trigonal barium calcium lithium phosphide (BaCaLi2P2) (P-3m1) by PBEsol → computed energy band gap 0.59 eV
rhombohedral magnesium cadmium tungsten oxide (MgCd2WO6) (R3), shear strain of +4.5% between the [0001] and [11-20] directions by r2SCAN (remark: without LO-TO splitting) → maximum zone-center phonon frequency (no LO-TO splitting) 821 cm⁻¹
KZrPO5 (C2/c) by r2SCAN → calculated density 3.648 g/cm3, mean distance to the closest neighbouring atom 1.772 Å, unit cell dimension a 7.025 Å, lattice constant b 9.203 Å, c-axis lattice parameter 7.554 Å, conventional unit-cell parameter β 115.9 degrees
trigonal intermetallic Cu2Pt3 (P-3m1) by r2SCAN → ρ × λ parallel to the c axis 6.583 10⁻¹⁶ Ω m²
W4Nb3Mo (Cm), -0.75% biaxial strain in the (001) plane by PET-MAD-S 1.6 (machine-learned potential) (remark: without LO-TO splitting) → maximum zone-center phonon frequency (no LO-TO splitting) 235 cm⁻¹
tetragonal Zn2Y2AsSbO2 (P4mm) by r2SCAN+rVV10 → computed energy band gap 0.95 eV
Pd5Co (P4/mmm), on the lattice of Rh5Co by PBEsol+DMFT → largest local d moment surviving at long times in the paramagnet 1.764 μ_B, maximum equal-time d-shell moment 1.970 μ_B
Mg3Y6Cu2Ni (Cmmm), -0.5% biaxial strain in the (010) plane by r2SCAN+rVV10 → electronic DOS in a window of about ±0.4 eV centered on the Fermi energy 0.701 states/eV per atom, strain-induced change in total energy 0.318 meV atom⁻¹, mean in-plane stress σ∥ (positive = tensile) -0.412 GPa